According to DFT (PBEsol), Sc2NAs (P3m1, No. 156) has an effective mass of electrons of 1.00 m_e.
At the PBE+D3 level, BaFI (P4/nmm, No. 129) (on the lattice of BaFBr) shows an effective mass of electrons of 0.42 m_e.
According to DFT (PBE), SnMnSr2O6 (I4/m, No. 87) has an effective mass of electrons of 0.84 m_e.
According to MS2, manganese(II) sulfide (R-3m, No. 166) (+3.6% biaxial strain in the (0001) plane) (remark: doubtful) has an effective mass of electrons of 0.85 m_e.
At the RPBE level, rock-salt NaBr (Fm-3m) (at 6 GPa) shows an effective mass of electrons of 0.32 m_e.
At the r2SCAN meta-GGA level, M'-LuTaO4 (P2/c) shows an effective mass of electrons of 1.98 m_e.
At the DFT (PBE) level, rutile titania (-2.4% uniaxial strain along [001], other dimensions held) (remark: doubtful) shows an effective mass of electrons of 0.82 m_e. As measured, unstrained TiO2 (anatase, I41/amd) has an electron mass of 1 m_e (smallest effective mass, slightly oxygen-deficient).
According to LDA+U, Cr2ScLaO6 (R3, No. 146) (at 5 GPa) (remark: doubtful) has an effective mass of electrons of 2.39 m_e.
At the DFT (PBEsol) level, lutetium pyrosilicate (Fd-3m, No. 227) (+0.5% uniaxial strain along [110]) (remark: doubtful) shows an effective mass of electrons of 1.14 m_e.
At the SCAN level, PZT 50/50 (I4mm, No. 107) (+1% biaxial strain in the (001) plane) (remark: doubtful) shows an effective mass of electrons of 0.92 m_e.
According to DFT-LDA, Zn3Mg4O7 (Cm, No. 8) (-3% uniaxial strain along [001]) has an effective mass of electrons of 0.29 m_e.
According to DFT-LDA, Al6AsSb5 (P3m1, No. 156) has an effective mass of electrons of 0.12 m_e.
According to GLLB-SC, MoSeTe (P-6m2, No. 187) has an effective mass of electrons of 0.68 m_e.
According to r2SCAN meta-GGA, NbTaNa2O6 (Pmm2, No. 25) (at 6 GPa) (remark: doubtful) has an effective mass of electrons of 0.43 m_e.
At the PBEsol+D3(BJ) level, ordered Mg0.5Zn0.5Br2 (Cmmm, No. 65) shows an effective mass of electrons of 0.25 m_e.
At the revPBE+D3(BJ) level, rhombohedral aluminium carbide (R-3m, No. 166) (+2.4% uniaxial strain along [1-100], other dimensions held) shows an effective mass of electrons of 0.31 m_e.
According to DFT (PBEsol), Rh2CdO4 (Fd-3m, No. 227) has an effective mass of electrons of 0.50 m_e.
According to PBE+D3(BJ), ordered CdI1.5Cl0.5 (R-3m, No. 166) (-0.8% biaxial strain in the (0001) plane) has an effective mass of electrons of 0.44 m_e.
According to DFT-LDA, ordered Si0.5Ge2.5N4 (Pm, No. 6) (-0.5% uniaxial strain along [010]) has an effective mass of electrons of 0.33 m_e.
At the r2SCAN+rVV10 level, NbBiSr2O6 (Pmm2, No. 25) (remark: doubtful) shows an effective mass of electrons of 1.78 m_e.
According to DFT (PBE), ordered Mg0.6Zn0.4O (R-3m, No. 166) has an effective mass of electrons of 0.31 m_e.
According to DFT (PBEsol), cadmium zirconate (R3c, No. 161) (-1.5% uniaxial strain along [1-100]) has an effective mass of electrons of 0.41 m_e.
At the r2SCAN meta-GGA level, Ti2ZrPb3O9 (Pmm2, No. 25) (+2% biaxial strain in the (001) plane) (remark: doubtful) shows an effective mass of electrons of 1.24 m_e.
According to revPBE, ordered Ge0.25Si0.75C (P3m1, No. 156) has an effective mass of electrons of 0.49 m_e.